Q: What does transition-state theory on r2SCAN+rVV10 give for the reaction N-SiH2(NEt2)* + N2H4 → N-SiH2(NHNH2)* + HNEt2 (co-reactant's ligand exchange; following N-H* + SiH2(NEt2)2 → N-SiH2(NEt2)* + HNEt2; the grafted Si is bonded to one NH of the surface) on β-Si3N4(0001) functionalized with 6.0 NH2 and 6.0 NH per square nanometer (1.50 nm² cell) (remark: this method missed its lab check on barriers)?
A: The log10 surface reaction rate constant (s⁻¹, from the adsorbed state, 300 °C) is 0.0 and the log10 surface reaction rate constant (s⁻¹, from the adsorbed state, 400 °C) is 1.8.

Task: estimate the DFT-HSE06 result for Sn replacing Ga near the interface of an amorphous HfO2 layer on amorphous InGaZnO4 (6.2 Å into the amorphous InGaZnO4 from interface 1, at a site bonded to 4 O) (remark: one site in one model; shallow levels aren't counted).
Answer: stable charge q between the valence and conduction band edges of a-InGaZnO4 1 e

Q: What does PBEsol on r2SCAN geometries give for titanium diffusion by exchange with a vacancy in Ta2C (P-3m1, No. 164) (on Ta's site, paired with a vacancy of Ta) (remark: not checked against measurements; activation energies built on it missed their lab check)?
A: The migration energy in the (001) plane is 3.38 eV, the upper limit on the migration energy for diffusion in all three dimensions is 5.83 eV and the E_saddle,max (solute hops) − E_min (solute–vacancy pair) is 2.65 eV.

Q: What does r2SCAN ΔSCF on r2SCAN+rVV10 geometries give for an N atom (in C8H24N4Ta; bonded to 2 C and Ta; accepting an H bond from O; one of 4 alike) of reacted Ta(NMe2)5 (split into C8H24N4Ta (on O) and C2H6N (on Si)) on dried amorphous SiO2, with strained, exposed Si and 1.4 free OH per nm² (coverage 0.69 per nm²) (remark: not checked against measurements; one small patch, and a learned potential made the glass; the surface is metastable, as it has a lower form; other products may be lower)?
A: The shift of the N 1s binding energy relative to N bonded to 2 C and Ta in gaseous Ta(NMe2)5, mean over 5 alike atoms is 0.59 eV, the initial-state effect on the N 1s CLBE shift, referenced to N bonded to 2 C and Ta in Ta(NMe2)5 vapor, mean over 5 such atoms is 1.26 eV and the relaxation contribution to the N 1s BE shift relative to N bonded to 2 C and Ta in the free Ta(NMe2)5 molecule, a mean over 5 such atoms is -0.67 eV.